First-principles data

At the HSE06 on r2SCAN geometries level, an O atom (of a hydroxyl; neighbours Zn at 2.12 Å (which has 4 O), In at 2.25 Å (5 O), In at 2.40 Å (6 O); H at 0.970 Å; 0.97 Å from the defect) at interstitial H (charge +1; as a hydroxyl; nearest metals In at 2.8 Å, Zn at 2.9 Å, In at 3.0 Å, Zn at 3.0 Å and In at 3.1 Å) in amorphous InGaZnO4 of low density (5.24 g/cm³) (remark: such values missed their lab check; a learned potential made the glass; includes a lasting rearrangement of the glass) shows a ¹⁷O quadrupolar coupling constant C_Q of -6.25 MHz and an asymmetry parameter of the nuclear quadrupole interaction of 0.09.